Computed values

crystal & space group & system & method & result \\
\hline
LaCoAl5 intermetallic & P4/mmm, #123 & - & PET-OMat-S (machine-learned potential) & bulk modulus 82 GPa \\
lead cadmium selenide (PbCdSe2) & R3m, #160 & in the unit cell of HgCdSe2 & DFT-PBEsol & lowest optical phonon at the zone centre (negative if imaginary) -39.82 cm⁻¹ \\